We ran HSE06 on HfGe2TiO8 (Cmmm) and found that its calculated VBM–CBM gap is 3.10 eV.

When RbCsSc2Se4 (P-6m2) is calculated with PET-MAD-S 1.6 (machine-learned potential), the bulk modulus is 41 GPa.